First-principles data

Q: What does r2SCAN+rVV10 give for a neutral missing O atom (V$_\text{O}$) in NaTlO$_{2}$ (R-3m, no. 166)?
A: The change of the net moment by a vacancy is 0.00 μB.

Task: estimate the HSE06, as a correction to r2SCAN+rVV10 result for a CuInGeS$_{4}$(001) slab (I-4, no. 82).
Answer: ionisation energy by HSE06 6.04 eV and electron affinity by HSE06 at the most stable face 4.09 eV

Q: What does r2SCAN meta-GGA give for a Cu$_{2}$CdGeTe$_{2}$Se$_{2}$(113) slab (Fmm2, no. 42)?
A: The surface energy is 0.38 J/m2.

Task: estimate the r2SCAN meta-GGA result for a layered perovskite K$_{2}$MgF$_{4}$(001) slab.
Answer: surface energy 0.23 J/m2

Q: What does rev-vdW-DF2 give for Bi2OS2 (P4/nmm)?
A: The volume is 22.0 Å³/atom.

Q: What does r2SCAN meta-GGA give for a Ca$_{3}$TeO$_{6}$(21-34) slab (R-3, no. 148)?
A: The surface energy is 1.18 J/m2.

Task: estimate the r2SCAN+rVV10 result for Na$_{6}$Hf$_{2}$O$_{7}$ (P-1, no. 2).
Answer: formation energy -2.57 eV/atom

Task: estimate the r2SCAN+rVV10 result for InSbSi$_{2}$Te$_{6}$ (P312, no. 149).
Answer: formation energy -0.22 eV/atom

Task: estimate the r2SCAN meta-GGA result for Zr5Ge2 (C2/c).
Answer: formation energy -0.58 eV/atom

Q: What does r2SCAN meta-GGA give for a CaCu$_{4}$Ag(001) slab (Cmmm, no. 65)?
A: The surface energy is 1.27 J/m2.

Q: What does r2SCAN meta-GGA give for Ba$_{2}$Sb$_{2}$O$_{5}$ (Pnma, no. 62)?
A: The volume is 20.9 Å³/atom.

Q: What does r2SCAN meta-GGA give for Y2SiSe (I41/amd)?
A: The shear modulus is 50 GPa and the Young's modulus is 123 GPa.

Q: What does PET-MAD, on structures that it relaxed and DFT didn't give for a Ho$_{4}$PdGa$_{12}$(100) slab (Im-3m, no. 229) (remark: on the Ga side of (100), next to Ga and Ho)?
A: The barrier to splitting gaseous N2 by a learned potential, which relaxed the structures is 0.83 eV, the barrier to splitting adsorbed N2 by a learned potential, which relaxed the structures is 1.28 eV, the transition-state energy for splitting N2 by a learned potential, which relaxed the structures is 0.833 eV and the energy of N2's fragments side by side by a learned potential, which relaxed the structures is -1.98 eV.

Task: estimate the r2SCAN+rVV10 result for Pd$_{2}$HfIn (Fm-3m, no. 225).
Answer: bulk modulus 166 GPa

Task: estimate the HSE06 hybrid DFT result for Ba2SrTeO6 (R-3) (remark: without LO-TO splitting).
Answer: highest zone-center phonon frequency 741 cm-1

Q: What does r2SCAN+rVV10 give for SrAg$_{4}$Ga$_{2}$ (I4/mmm, no. 139)?
A: The volume is 19.2 Å³/atom.